1. tetragonal LaOBr(001) grown on monoclinic Ga$_{2}$O$_{3}$(100): r²SCAN+rVV10 with HSE06 band edges valence-band edge of the film above that of the substrate 0.0538 eV, conduction-band edge of the film above that of the substrate 0.911 eV
2. trigonal La$_{2}$O$_{3}$(0001) grown on tetragonal BaTiO$_{3}$(100): r²SCAN+rVV10 with HSE06 band edges valence-band edge of the film above that of the substrate 0.185 eV, conduction-band edge of the film above that of the substrate 2.17 eV
3. I-42m Cu2CdSnS4(001) on Pnma CaZrO3(010): r²SCAN+rVV10 with HSE06 band edges valence-band edge of the film above that of the substrate 1.62 eV, conduction-band edge of the film above that of the substrate -2.94 eV
4. Fm-3m Rb2TeCl6(110) on P4mm BaTiO3(110): r²SCAN+rVV10 with HSE06 band edges valence-band edge of the film above that of the substrate 0.162 eV, conduction-band edge of the film above that of the substrate -0.0478 eV
5. tetragonal CaMoO$_{4}$(101) grown on orthorhombic Ca$_{2}$SiO$_{4}$(110): r²SCAN+rVV10 with HSE06 band edges valence-band edge of the film above that of the substrate -2.00 eV, conduction-band edge of the film above that of the substrate -3.11 eV
6. zinc-blende ZnTe(100) grown on monoclinic Ga$_{2}$O$_{3}$(100): r²SCAN+rVV10 with HSE06 band edges valence-band edge of the film above that of the substrate 3.63 eV, conduction-band edge of the film above that of the substrate 1.49 eV
7. I4/mmm Sr3Ti2O7(001) on I-42m Cu2HgGeS4(001): r²SCAN+rVV10 with HSE06 band edges valence-band edge of the film above that of the substrate -1.16 eV, conduction-band edge of the film above that of the substrate 1.21 eV
8. tetragonal CuGaS$_{2}$(110) grown on monoclinic As$_{2}$Te$_{3}$(001): r²SCAN+rVV10 with HSE06 band edges valence-band edge of the film above that of the substrate -0.566 eV, conduction-band edge of the film above that of the substrate 0.952 eV
9. C2/c Ta2O5(100) on P42/mnm SnO2(101): r²SCAN+rVV10 with HSE06 band edges valence-band edge of the film above that of the substrate -0.0100 eV, conduction-band edge of the film above that of the substrate 1.82 eV
10. orthorhombic Ba$_{2}$ZnAs$_{2}$(010) grown on cubic Ca$_{3}$SnO(110), fit 2: r²SCAN+rVV10 with HSE06 band edges valence-band edge of the film above that of the substrate -1.51 eV, conduction-band edge of the film above that of the substrate -0.638 eV
11. orthorhombic Si$_{2}$CN$_{4}$(100) grown on B1 KI(100): r²SCAN+rVV10 with HSE06 band edges valence-band edge of the film above that of the substrate -1.11 eV, conduction-band edge of the film above that of the substrate -0.0566 eV
12. orthorhombic Si$_{2}$N$_{2}$O(110) grown on hexagonal ZnO(10$\bar{1}$0): r²SCAN+rVV10 with HSE06 band edges valence-band edge of the film above that of the substrate -0.726 eV, conduction-band edge of the film above that of the substrate 3.40 eV
13. I-42d MgGeAs2(110) on R-3m RbSmO2(10-11): r²SCAN+rVV10 with HSE06 band edges (remark: 4f levels left out) valence-band edge of the film above that of the substrate 2.67 eV, conduction-band edge of the film above that of the substrate -0.703 eV
14. tetragonal BiOCl(001) grown on tetragonal CuInS$_{2}$(110): r²SCAN+rVV10 with HSE06 band edges valence-band edge of the film above that of the substrate -2.73 eV, conduction-band edge of the film above that of the substrate -0.553 eV
15. trigonal Er$_{2}$O$_{2}$Se(0001) grown on rhombohedral RbTbSe$_{2}$(11$\bar{2}$0), fit 4: r²SCAN+rVV10 with HSE06 band edges (remark: 4f levels left out) valence-band edge of the film above that of the substrate 0.125 eV, conduction-band edge of the film above that of the substrate 0.560 eV
16. monoclinic LuNbO$_{4}$(010) grown on hexagonal CdS(11$\bar{2}$0): r²SCAN+rVV10 with HSE06 band edges valence-band edge of the film above that of the substrate -1.94 eV, conduction-band edge of the film above that of the substrate 1.07 eV